Computed values

RPA@r2SCAN predicts that tetragonal Al₃GaP₂N₂ in #139 (remark: doubtful: the cell and its end members may not have kept one structure) has a mixing energy relative to Ga₂PN and Al₂PN in the P4/mmm structure of 1.490 meV/atom.